Calculated properties

Formula  Symmetry  Case  Functional  Remark  Result
VPtB  Cmcm  -  DFT (r2SCAN)  -  a-axis length 3.118 Å; cell length b 14.71 Å; cell length c 2.930 Å; density 12.70 g/cm3; average distance from each atom to its closest neighbor 2.079 Å; shortest interatomic distance d_min 1.722 Å
Mg3 O6 W1  R-3  Mo-on-W substitution (MoW) (site 1 of 2), 1 in 4  DFT (r2SCAN)  -  a-axis length 8.620 Å; cell length c 10.13 Å; mean distance between the dopant and its 6 nearest neighbours 1.910 Å; ΔV_atom/V_atom -0.191 %
ScTiCu4Ga2  P4/mmm  -  DFT-PBEsol  -  a-axis length 4.426 Å; cell length c 5.836 Å; density 7.066 g/cm3; average distance from each atom to its closest neighbor 2.638 Å; mean bond length at the Ga site for 14-fold coordination 2.812 Å
Ba2Ga3Si  P-6m2  Sb substituting for Si, 1 in 4  DFT (r2SCAN)  -  a-axis length 4.363 Å; cell length c 10.38 Å; mean distance between the dopant and its 3 nearest neighbours 2.775 Å; ΔV_atom/V_atom 2.387 %
Co4 Pt5 Zn1  P4/mmm  Fe-on-Pt substitution (FePt) (site 1 of 3), 20% Fe  DFT-PBEsol  -  a-axis length 2.728 Å; cell length c 17.14 Å; mean distance between the dopant and its 12 nearest neighbours 2.500 Å; ΔV_atom/V_atom -3.042 %
Mg2 O4 Sn1 Zn1  Pm  -  DFT (r2SCAN)  -  a-axis length 5.464 Å; cell length b 3.332 Å; cell length c 5.922 Å; angle β between the conventional lattice vectors a and c 93.87 degrees
Nb1 O5 V1  C2/m  Sn-on-Nb substitution (Sn(Nb)), 1 in 6  r2SCAN+D3(BJ)  doubtful: a label or description may not fit the structure that was computed  a-axis length 10.23 Å; cell length b 3.716 Å; cell length c 10.89 Å
In2GaAlTe4  I-42m  -  DFT (r2SCAN)  -  a-axis length 8.580 Å; cell length c 6.768 Å
zincblende ZnS  F-43m  Te-on-S substitution (TeS), 1 in 16  DFT (r2SCAN)  -  a-axis length 5.434 Å; mean distance between the dopant and its 4 nearest neighbours 2.566 Å; ΔV_atom/V_atom 2.523 %
ordered In0.75Al0.25As  P3m1  -  DFT (r2SCAN)  -  a-axis length 4.231 Å; cell length c 13.94 Å
Hf3NbN4  C2/c  -  DFT (r2SCAN)  -  a-axis length 6.418 Å; cell length b 12.59 Å; cell length c 5.498 Å; density 12.53 g/cm3; average distance from each atom to its closest neighbor 2.223 Å; angle β between the conventional lattice vectors a and c 125.3 degrees
In1 Sc1 Se2  R3m  -  DFT (r2SCAN)  -  a-axis length 3.903 Å; cell length c 23.31 Å; density 5.145 g/cm3; average distance from each atom to its closest neighbor 2.852 Å; mean bond length at the Se site for 3-fold coordination 2.725 Å
C1 Sc2  P-3m1  N-on-C substitution (NC), 1 in 9  DFT (r2SCAN)  -  a-axis length 3.310 Å; cell length c 5.627 Å; mean distance between the dopant and its 6 nearest neighbours 2.255 Å; ΔV_atom/V_atom -1.368 %
Au1 Pd5 Sr8  I-4  -  DFT (r2SCAN)  -  a-axis length 9.433 Å; cell length c 9.376 Å
Bi1 Fr1 Zn1  -  (11-20)-oriented film, about 9 Å thick  DFT-PBEsol  -  a-axis length 6.115 Å; cell length b 8.126 Å; average distance from each atom to its closest neighbor 2.989 Å; vertical distance between the top and bottom atoms 7.557 Å
La1 Ni1 Rh1 Sn2  P4/nmm  -  DFT (r2SCAN)  -  a-axis length 4.451 Å; cell length c 10.53 Å
As2 Ga3 In1 P2  Amm2  S-on-As substitution (SAs), 1 in 8  DFT (r2SCAN)  -  a-axis length 4.049 Å; cell length b 7.968 Å; cell length c 11.34 Å; mean distance between the dopant and its 4 nearest neighbours 2.509 Å; ΔV_atom/V_atom 0.142 %
Nb2GaC MAX phase  -  O-on-C substitution (OC), 1 in 8  DFT (r2SCAN)  -  a-axis length 3.127 Å; cell length c 13.60 Å; mean distance between the dopant and its 6 nearest neighbours 2.222 Å; ΔV_atom/V_atom -0.384 %
Pb3 Sr1 Te4  Cmmm  La-on-Sr substitution (LaSr), 1 in 4  DFT (r2SCAN)  -  a-axis length 9.338 Å; cell length b 13.20 Å; cell length c 4.641 Å; mean distance between the dopant and its 6 nearest neighbours 3.252 Å; ΔV_atom/V_atom 0.005 %
YRu2GeP  I4mm  Cu substituting for Ru, 1 in 10  DFT (r2SCAN)  -  a-axis length 4.082 Å; cell length c 9.892 Å; mean distance between the dopant and its 4 nearest neighbours 2.440 Å; ΔV_atom/V_atom -0.431 %
Ge1 V1 Y1  P4/nmm  Zr-on-Y substitution (Zr(Y)), 1 in 8  DFT-PBEsol  -  a-axis length 3.841 Å; cell length c 7.532 Å; mean distance between the dopant and its 4 nearest neighbours 2.787 Å; ΔV_atom/V_atom -1.787 %
ordered BaGa1.5Al0.5  Fmmm  -  DFT (r2SCAN)  -  a-axis length 8.884 Å; cell length b 10.34 Å; cell length c 15.38 Å
Pt2 Ta5 V1  P-4m2  Pd-on-Pt substitution (Pd(Pt)), 1 in 8  DFT (r2SCAN)  -  a-axis length 5.135 Å; cell length c 5.077 Å; mean distance between the dopant and its 12 nearest neighbours 2.863 Å; ΔV_atom/V_atom 0.005 %
h-ScRuSi  -  Ga-on-Si substitution (GaSi) (9-fold site), 1 in 9  DFT (r2SCAN)  -  a-axis length 6.926 Å; cell length c 3.346 Å; mean distance between the dopant and its 9 nearest neighbours 2.700 Å; ΔV_atom/V_atom 0.573 %